Computed values

elementary step Al(CH₃)₃F* + RuF₄* → Al(CH₃)₂F* + Ru(CH₃)F₄* on Al/Ru-terminated RuAl(110) by harmonic transition-state theory on RPBE//rev-vdW-DF2 (remark: the path may not begin at the reactant's pose; further bonds break past the saddle) -> common logarithm of the rate constant of the back reaction in s⁻¹ per site, at 300 °C and unit coverages -0.6
reaction SiCl* → Cl* + Si* on Ru/Si-terminated CsCl-type RuSi(110) precovered with 6.2 P per nm², slab area 0.97 × 10⁻¹⁴ cm² per cell by harmonic transition-state theory on rev-vdW-DF2 (remark: this method missed its lab check on clean surfaces' barriers; the surface itself rearranges; the barrier may be too high, as the path starts above the reactants' lowest state) -> common logarithm of the rate constant of the back reaction in s⁻¹ per site, at 300 °C and unit coverages 12.6
the reaction Rh(acac)3* → Rh(CH3C(O)CC(CH3)O)(acac)2* + H* on Al/Rh-terminated RhAl(110), acac: acetylacetonate by harmonic transition-state theory on r²SCAN+rVV10//rev-vdW-DF2 (remark: the same calculation in rev-vdW-DF2 missed its lab check on barriers; the surface itself rearranges; close to its periodic image, so may depend on the cell's size; the barrier may be far too high, as the path may not begin at the reactant's lowest pose) -> common logarithm of the rate constant of the back reaction in s⁻¹ per site, at 300 °C and unit coverages -13.7
reaction HCOOH* → HCO* + OH* on Ru(0001) precovered with 2.9 tmm per nm², 1.02 nm² cell, tmm: trimethylenemethane by harmonic transition-state theory on r²SCAN+rVV10//rev-vdW-DF2 (remark: the same calculation in rev-vdW-DF2 missed its lab check on clean surfaces' barriers; an adsorbed state may be short-lived) -> common logarithm of the rate constant of the back reaction in s⁻¹ per site, at 300 °C and unit coverages 8.2
reaction HI* → H* + I* on Si-terminated MnP-type RhSi(011) (axes b < a < c) precovered with 8.8 I per nm², slab area 1.58 × 10⁻¹⁴ cm² per cell by harmonic transition-state theory on RPBE//rev-vdW-DF2 (remark: the layer rearranges into a higher form than its reference, and a lower one may exist; the barrier may be too high, as the path starts above the reactants' lowest state; the barrier may be too low, as DFT didn't follow the whole path) -> common logarithm of the rate constant of the back reaction in s⁻¹ per site, at 300 °C and unit coverages 8.0
SiH₂I₂* → SiHI₂* + H*, Ni/Si-terminated NiSi(111), 1.3 iPr-amd nm⁻² precoverage, 1.54 nm² cell, iPr-amd: N,N'-diisopropylacetamidinate by harmonic transition-state theory on optB88-vdW//rev-vdW-DF2 (remark: the same calculation in rev-vdW-DF2 missed its lab check on clean surfaces' barriers) -> common logarithm of the rate constant of the back reaction in s⁻¹ per site, at 300 °C and unit coverages 1.1
reaction MoCp2Cl2* + H* → MoCp2Cl* + HCl* on Mo(110) by harmonic transition-state theory on optB88-vdW//rev-vdW-DF2 (remark: the same calculation in rev-vdW-DF2 missed its lab check on barriers; an adsorbate's ring lies on the surface, and has nearly left its metal; the barrier may be far too high, as the path may not begin at the reactant's lowest pose; the path's real top is probably higher; probably too high; only an estimate, as no saddle converged) -> common logarithm of the rate constant of the back reaction in s⁻¹ per site, at 300 °C and unit coverages -20.2
the reaction SiF2I2* → SiF2I* + I* on Si/Ti-terminated C54-TiSi2(131) (axes a < b < c) by harmonic transition-state theory on rev-vdW-DF2 (remark: this method missed its lab check on barriers; it probably has a faster way to split; no saddle, as the path falls straight to the products; a reactant or product has no intact minimum) -> common logarithm of the rate constant of the back reaction in s⁻¹ per site, at 300 °C and unit coverages 1.5
reaction Pt(Cp)* + O* → Pt(cyclo[CCHCHCHCH])* + OH* on Pt(111) by harmonic transition-state theory on optB88-vdW//rev-vdW-DF2 (remark: the same calculation in rev-vdW-DF2 missed its lab check on barriers; an adsorbate's ring lies on the surface, and has nearly left its metal) -> common logarithm of the rate constant of the back reaction in s⁻¹ per site, at 300 °C and unit coverages 6.0
reaction Zr(C2H5)CpCl2* → ZrCpCl2* + C2H5* on Al-terminated D023-ZrAl3(110) by harmonic transition-state theory on rev-vdW-DF2 (remark: this method missed its lab check on barriers) -> common logarithm of the rate constant of the back reaction in s⁻¹ per site, at 300 °C and unit coverages 6.7
the reaction AlH2(dmap)* → AlH(dmap)* + H* on Al/Cu-terminated θ-CuAl2(101), dmap: 1-dimethylamino-2-propoxide by harmonic transition-state theory on rev-vdW-DF2 (remark: this method missed its lab check on barriers; the path may not begin at the reactant's pose) -> common logarithm of the rate constant of the back reaction in s⁻¹ per site, at 300 °C and unit coverages 7.2, log10 of the probability of reaction per surface impingement from the gas at 300 °C 0.0
the reaction Co(iPr-dad)2* → Co(iPr-dad)* + iPr-dad* on Co/Si-terminated CoSi(100) precovered with 15.4 Si per nm², 1.56 nm² cell, iPr-dad: 1,4-diisopropyl-1,4-diazabutadiene by harmonic transition-state theory on optB88-vdW//rev-vdW-DF2 (remark: the same calculation in rev-vdW-DF2 missed its lab check on clean surfaces' barriers; the surface itself rearranges; the layer rearranges into a higher form than its reference, and a lower one may exist; an adsorbed state may be short-lived; the barrier may be far too high, as the path may not begin at the reactant's lowest pose; the layer is metastable; only an estimate, as no saddle converged) -> common logarithm of the rate constant of the back reaction in s⁻¹ per site, at 300 °C and unit coverages -14.4
the reaction N2H4* → 2 NH2* on Rh(111) precovered with 11.9 F per nm², 1.01 nm² cell by harmonic transition-state theory on r²SCAN+rVV10//rev-vdW-DF2 (remark: the same calculation in rev-vdW-DF2 missed its lab check on clean surfaces' barriers; the layer rearranges into a higher form than its reference, and a lower one may exist; the slab's lower magnetic state isn't used) -> common logarithm of the rate constant of the back reaction in s⁻¹ per site, at 300 °C and unit coverages -2.0
the reaction Si2H6* → 2 SiH3* on Si-terminated NiSi2(111) precovered with 1.7 PF3 per nm², 1.15 nm² cell by harmonic transition-state theory on optB88-vdW//rev-vdW-DF2 (remark: the same calculation in rev-vdW-DF2 missed its lab check on clean surfaces' barriers; an adsorbed state may be short-lived; only an estimate, as no saddle converged) -> common logarithm of the rate constant of the back reaction in s⁻¹ per site, at 300 °C and unit coverages -5.4
the reaction SiH3CH3* → SiH2CH3* + H* on Si-terminated NbSi2(10-12) precovered with 16.9 Nb per nm², 1.53 nm² cell by harmonic transition-state theory on RPBE//rev-vdW-DF2 (remark: the surface itself rearranges; the layer rearranges into a lower form than its reference; an adsorbed state may be short-lived; the layer is metastable; no saddle, as the path falls straight to the products; may be too fast, as any rise to the separated fragments isn't counted) -> common logarithm of the rate constant of the back reaction in s⁻¹ per site, at 300 °C and unit coverages 6.2
step MoF₆* + SiI₃* → MoF₅* + SiFI₃* on the Si-terminated (101̄1) facet of hexagonal MoSi₂ by harmonic transition-state theory on r²SCAN+rVV10//rev-vdW-DF2 (remark: the same calculation in rev-vdW-DF2 missed its lab check on barriers; the surface itself rearranges; a much lower path may exist; only an estimate, as no saddle converged; further bonds break past the saddle) -> common logarithm of the rate constant of the back reaction in s⁻¹ per site, at 300 °C and unit coverages -6.0